Calculated properties

Calculations on tetragonal zirconium titanate (I4̄m2) (+1.5% uniaxial strain along [001]) with DFT (PBE) yield a mean transverse strain of -0.480 %.

With DFT (PBEsol), we obtain for tetragonal MnFe (P4/mmm) (+1.6% uniaxial strain along [001]) (remark: doubtful) a mean transverse strain of -0.531 %.

With DFT (PBEsol), we obtain for HfZrGe2O8 (I-4) (-4.5% uniaxial strain along [001]) a mean transverse strain of 1.157 %.

With DFT (PBE), we obtain for hexagonal V₂GaN (P6₃/mmc) (-2% uniaxial strain along [0001]) a mean transverse strain of 0.763 %.

Calculations on rhombohedral Ga₅AlN₆ (R3) (+0.8% uniaxial strain along [0001]) with DFT (PBE) yield a mean transverse strain of -0.140 %.

Calculations on trigonal Ge₂InSbTe₅ (P3m1) (-1.6% uniaxial strain along [1-100]) with r²SCAN+rVV10 yield a mean transverse strain of 0.586 %.

With DFT (PBEsol), we obtain for tetragonal YGaAl₂N₄ (P4̄2m) (+0.5% uniaxial strain along [001]) a mean transverse strain of -0.197 %.

With DFT (PBE), we obtain for trigonal HfTiMo₂CN₃ (P3m1) (+1.2% uniaxial strain along [1-100]) a mean transverse strain of -0.348 %.

Calculations on hexagonal molybdenum diboride (P6₃/mmc) (+2.25% uniaxial strain along [1-100]) with r2SCAN meta-GGA yield a mean transverse strain of -0.391 %.

Calculations on AgFeC2O6 (R-3) (-2% uniaxial strain along [0001]) with DFT (PBE) (remark: not the ground state) yield a mean transverse strain of 0.415 %.

Calculations on rhombohedral indium gallium zinc oxide (R3m) (-0.5% uniaxial strain along [11-20]) with DFT (PBEsol) yield a mean transverse strain of 0.176 %.

With DFT (PBE), we obtain for tetragonal BaTiO3 (P4mm) (-3% uniaxial strain along [001]) a mean transverse strain of 0.662 %.